{"formula": "Cr₃GeN", "sg": "P-42₁m", "case": "neutral nitrogen vacancy defect (Vac_N), N-rich regime", "xc": "DFT-r2SCAN", "ΔEf without atomic relaxation [eV]": 2.56, "change in net magnetic moment [μB]": 0.0}